{"compound": "CuRuAl2", "space_group": "P4/mmm", "system": "superlattice period 4 + 4", "method": "r2SCAN", "E_form [eV/atom]": -0.50}
{"compound": "BeMg2SSe2", "space_group": "Imm2", "method": "PBEsol", "atomic volume [Å³/atom]": 21.6}
{"compound": "Ti6SnPb", "space_group": "Pm-3", "system": "1 + 1 superlattice", "method": "HSE06", "E_form [eV/atom]": -0.18}
{"compound": "AgPN2", "space_group": "I-42d", "method": "HSE06", "electron effective mass [mₑ]": 0.50}
{"compound": "HfLi2Ag2Hg", "space_group": "Cm", "method": "r2SCAN+SOC", "remark": "doubtful: it includes the strain energy of another functional's geometry", "E_form [eV/atom]": -0.02}
{"compound": "InGaAs2", "space_group": "P3m1", "system": "1 + 1 superlattice", "method": "PBEsol", "shear modulus (VRH average) [GPa]": 31.26, "VRH Young's modulus [GPa]": 79.94, "polycrystalline Poisson's ratio ν (Hill average)": 0.279, "empirically estimated Vickers hardness [GPa]": 4.720, "aggregate compressional wave velocity VP [km/s]": 4.321, "isotropic aggregate VS [km/s]": 2.393}
{"compound": "Li2RuIrNi2Ga2", "space_group": "P-4m2", "system": "superlattice period 1 + 1", "method": "vdW-DF2", "remark": "doubtful: it includes the strain energy of another functional's geometry", "E_form [eV/atom]": -0.17}
{"compound": "ZrVTe4", "space_group": "P-3m1", "system": "2 + 2 superlattice", "method": "BEEF-vdW", "atomic volume [Å³/atom]": 29.3}
{"compound": "NaLiB2C2", "space_group": "P-3m1", "system": "superlattice period 3 + 3", "method": "PBEsol", "E_form [eV/atom]": -0.21}
{"compound": "Fe2Pd4CuAg", "space_group": "P4/mmm", "system": "superlattice period 1 + 1", "method": "WC", "magnetic moment [μB per atom]": 0.88}
{"compound": "YGaSiGe", "space_group": "P4/mmm", "system": "superlattice period 1 + 1", "method": "HSE06", "E_form [eV/atom]": -0.39}
{"compound": "SbAs5", "space_group": "Cm", "method": "EV93", "electronic density of states near the Fermi level (within about 0.4 eV) [states/eV per atom]": 0.152}
{"compound": "Ba2CPNI2", "space_group": "Cm", "method": "PET-OMat-S (machine-learned potential)", "E_form [eV/atom]": -1.15}
{"compound": "Co2PtPdCu2", "space_group": "P-4m2", "method": "MACE-MPA-0 (machine-learned potential)", "largest normal-mode wavenumber at the simulation cell's Brillouin-zone center [1/cm]": 248.8}
{"compound": "Fe3CoPt2", "space_group": "P2/m", "method": "vdW-DF2", "remark": "doubtful: it includes the strain energy of another functional's geometry", "E_form [eV/atom]": 0.00}
{"compound": "Pb2H2O2ClBr", "space_group": "P3m1", "method": "r2SCAN", "density [g/cm³]": 6.003, "mean nearest-neighbor separation [Å]": 1.818, "a-axis length [Å]": 4.192, "unit cell dimension c [Å]": 10.25, "Pb–neighbour distance averaged over the 3 closest atoms [Å]": 2.506}
{"compound": "Rb2MnBr2Cl2", "space_group": "Cmm2", "system": "2 + 2 superlattice", "method": "LDA", "remark": "not the ground state", "magnetic moment [μB per atom]": 0.71}
{"compound": "BaSrMg6Ag4", "space_group": "Pmmm", "system": "1 + 1 superlattice", "method": "HSE06", "electronic density of states near the Fermi level (within about 0.4 eV) [states/eV per atom]": 0.462}
{"compound": "Ag2ScAlO4", "space_group": "P2/m", "system": "superlattice period 3 + 3", "method": "PBEsol", "electron effective mass [mₑ]": 0.53}
{"compound": "Pb3SnTe4", "space_group": "C2/m", "method": "HSE06", "Te–neighbour distance averaged over the 6 closest atoms [Å]": 3.238}
{"compound": "CaAu2Sn2", "space_group": "C2/m", "method": "HSE06", "atomic volume [Å³/atom]": 24.6}
{"compound": "VPdIr2Pt2", "space_group": "Cm", "system": "2 + 2 superlattice", "method": "PBEsol", "electronic density of states near the Fermi level (within about 0.4 eV) [states/eV per atom]": 1.079}
{"compound": "MnCoFe2", "space_group": "P4/mmm", "system": "superlattice period 1 + 1", "method": "PET-OMat-S (machine-learned potential)", "shear modulus (VRH average) [GPa]": 84.91, "VRH Young's modulus [GPa]": 222.6, "polycrystalline Poisson's ratio ν (Hill average)": 0.310, "aggregate compressional wave velocity VP [km/s]": 6.106, "isotropic aggregate VS [km/s]": 3.200, "Debye characteristic temperature from elastic data [K]": 475.0}
{"compound": "VFeNiPt", "space_group": "P4/mmm", "system": "2 + 2 superlattice", "method": "PBEsol", "remark": "doubtful", "atomic volume [Å³/atom]": 12.3}